crystal & space group & method & result \\
\hline
BiPdScSe3 & P21/m & r2SCAN+rVV10 & electrons per atom (filled shells, Bi 6s) 1.9; band centre from the valence band top (filled shells, Bi 6s) -10.85 eV; electrons per atom (filled shells, Bi 6p) 2.4; electrons per atom (filled shells, Pd 4d) 9.2; band centre from the valence band top (filled shells, Pd 4d) -3.02 eV; electrons per atom (filled shells, Sc 3d) 1.7 \\
MoNb$_{2}$Ta & P4/mmm, No. 123 & r2SCAN & nearest neighbours (Nb–Mo) 2.79 Å; nearest neighbours (Ta–Nb) 2.86 Å \\
Cu$_{3}$Er$_{2}$KSe$_{5}$ & Cmcm, No. 63 & r2SCAN & bulk modulus 52 GPa \\
CoNbTe$_{2}$ & P2$_{1}$/c, No. 14 & r2SCAN+rVV10 & mean Bader basin volume (Co) 12.5 Å³; mean Bader basin volume (Nb) 14.7 Å³; mean Bader basin volume (Te) 31.9 Å³ \\
Ti3NbB4 & Amm2 & r2SCAN & reflectance (450 nm) 44 %; reflectance (550 nm) 46 %; reflectance (633 nm) 50 %; reflectance (650 nm) 51 % \\
In$_{7}$LaNi$_{5}$ & Imm2, No. 44 & r2SCAN & volume 18.0 Å³ per atom \\
Ba4LaPu3O12 & Im-3m & r2SCAN & sizes of spin moments (with spin-orbit coupling, Pu) 3.08 μB \\
CaSmCuO3Cl & P4/nmm & r2SCAN & net moment without 4f moments 0.00 μB per formula unit \\